{"formula": "freestanding (001)-oriented ZrO₂ thin film 12 cation layers thick, cut from the ferroelectric orthorhombic Pca2_1 phase", "case": "polarization along c, 1 OH⁻ adsorbed on the positive surface and 1 H⁺ on the negative surface per 27 Å² cell", "xc": "r²SCAN+rVV10", "remark": "not checked against measurements", "mean bond length of O bound to 2 cations (at the polarization's positive face) [Å]": 2.00, "mean Bader charge of O bound to 2 cations (at the polarization's positive face) [e]": -1.29, "mean bond length of O bound to 4 cations (at the polarization's positive face) [Å]": 2.22, "mean Bader charge of O bound to 4 cations (at the polarization's positive face) [e]": -1.37, "mean bond length of OH bound to 2 cations (at the polarization's positive face) [Å]": 2.25, "mean Bader charge of OH bound to 2 cations (at the polarization's positive face) [e]": -0.71}
{"formula": "free-standing HfO₂ slab (parent phase: monoclinic P21/c, orientation: (1̄11), cation layers: 2)", "case": "unpassivated", "xc": "r²SCAN+rVV10", "remark": "not checked against measurements", "mean bond length of O bound to 2 cations (at the surface) [Å]": 1.97, "mean Bader charge of O bound to 2 cations (at the surface) [e]": -1.21, "mean bond length of O bound to 3 cations (at the surface) [Å]": 2.14, "mean Bader charge of O bound to 3 cations (at the surface) [e]": -1.33, "mean bond length of O bound to 4 cations (at the surface) [Å]": 2.19, "mean Bader charge of O bound to 4 cations (at the surface) [e]": -1.35}
{"formula": "Pbcn Hf₀.₅Zr₀.₅O₂ (100) slab in vacuum (4 cation layers)", "case": "Miller indices referred to a 4.9 × 5.7 × 5.2 Å cell, alternating Hf and Zr planes, clean surface", "xc": "r²SCAN+rVV10", "remark": "not checked against measurements", "mean bond length of O bound to 2 cations (at the surface) [Å]": 1.97, "mean Bader charge of O bound to 2 cations (at the surface) [e]": -1.23, "mean bond length of O bound to 3 cations (at the surface) [Å]": 2.08, "mean Bader charge of O bound to 3 cations (at the surface) [e]": -1.32}